Calculated properties

| formula | method | remark | formation energy of the Mo self-interstitial atom (SIA) [eV] |
|---|---|---|---|
| Mo self-diffusion along the Σ5 (210)[001] symmetric tilt grain boundary in bcc Mo | r2SCAN | this method missed its lab check; may depend on the cell's width | 2.10 |